Computed values

GGA-PBEsol run on BaO3Sr3 (space group Imm2), +0.5% biaxial strain in the (001) plane finished: total energy per atom referenced to zero strain = 0.110 meV atom⁻¹, ⟨σ∥⟩ (tension positive) = 0.154 GPa
GGA-PBEsol run on Fe6PdPt (space group C2/m), C2/m order finished: D(E) averaged from about 0.4 eV below to about 0.4 eV above EF = 1.158 states/eV per atom, electron spin polarization in an energy window around EF = -36.00 %, largest single-site spin moment (m_max) = 2.699 μB
r²SCAN run on half-Heusler CuMgSb, +3% biaxial strain in the (001) plane, other dimensions held finished: nearest-neighbor distance averaged over all atoms = 2.732 angstrom, distance from antimony to the closest atom in its first coordination shell = 2.732 angstrom, longest Sb bond length in the first coordination shell = 2.732 angstrom
HSE06+D3 run on C10H10Au2Cl2N2S2 (space group P-1) finished: density ρ = 2.959 g/cm^3, nearest-neighbor distance averaged over all atoms = 1.294 angstrom, a = 8.891 angstrom, cell parameter along the b axis = 9.341 angstrom, c = 10.00 angstrom, average distance from the S site to its 2 nearest neighbors = 1.706 angstrom
PET-OMAD-S (machine-learned potential) run on Cu3Ta5 (space group P4/mmm) finished: lowest Γ-point phonon frequency excluding acoustic modes (imaginary reported as negative) = 48.16 1/cm
rVV10 run on Pt2Re2Se5Te3 (space group P3m1) (remark: doubtful) finished: largest single-site spin moment (m_max) = 1.207 μB
SG4 run on TaV2Si6 (space group C222), at 2.5 GPa finished: volume = 13 Å³ per atom
PET-MAD-S 1.6 (machine-learned potential) run on Nb7Ta4 (space group P-1), -0.5% biaxial strain in the (001) plane finished: volume = 18 Å³ per atom
HSE06+D3 run on C2F4 (space group P2_1/c), at 4 GPa finished: theoretical band gap = 6.9 eV
PET-OMat-S (machine-learned potential) run on SSbSc (space group P4/nmm), +4.5% uniaxial strain along [001] finished: volume = 23 Å³ per atom
HSE run on F5SrY (space group P4/mmm) finished: theoretical direct band gap = 8.668 eV
HSE run on Ag2CdGeSeTe3 (space group Aem2), Cm order with 42% unlike pairs finished: theoretical band gap = 0.5 eV
PET-OMAD-S (machine-learned potential) run on Al2Ru (space group Fddd), -2% biaxial strain in the (001) plane finished: volume = 13 Å³ per atom
PET-OMat-S (machine-learned potential) run on Co4Cr3 (space group I4/mmm) (remark: doubtful: it relaxed to a cell whose proportions differ from the given one's by over 8%; without LO-TO splitting) finished: ω_max(Γ) = 249 1/cm
RS-DDH run on C22H25Br2NO2S2Pb (space group P-1) finished: theoretical band gap = 3.5 eV
CHGNet 0.3.0 (machine-learned potential) run on Co4Ni3Ti (space group I4/mmm), at 9 GPa finished: volume = 11 Å³ per atom
PET-MAD-S 1.6 (machine-learned potential) run on SSb5Y6 (space group C2/m) finished: B0 = 61 GPa
HSE run on Ca4MgS6Sr (space group C2/m) finished: density ρ = 2.801 g/cm^3, nearest-neighbor distance averaged over all atoms = 2.766 angstrom, a = 6.945 angstrom, cell parameter along the b axis = 12.10 angstrom, c = 6.935 angstrom, β (conventional cell) = 109.0 °
HSE run on CsLaCdS3 (space group Cmcm) (remark: doubtful: the result may have an error that comes from the set-up or the analysis) finished: first-shell ⟨d⟩ at the S site = 2.687 angstrom
HSE run on CdLa2Mg4Pt (space group Amm2) finished: lowest Γ-point phonon frequency excluding acoustic modes (imaginary reported as negative) = 59.39 1/cm
SCAN run on HfPd2In (space group P4/mmm) finished: D(E) averaged from about 0.2 eV below to about 0.2 eV above EF = 0.532 states/eV per atom
MACE-MPA-0 (machine-learned potential) run on ordered Ge1.25Si1.75C (space group Pm) finished: volume = 16 Å³ per atom
BEEF-vdW run on V3W2 (space group R-3m) finished: theoretical band gap = 0.0 eV
GGA-PBEsol run on FeIn5Yb (space group P4/mmm) (remark: not the ground state; 4f moments left out) finished: electron spin polarization in an energy window around EF = -54.82 %, largest single-site spin moment (m_max) = 1.651 μB